Computed values

[r2SCAN] NdZr3Ta2 in Pmm2, #25: cell volume per atom = 23 A^3/atom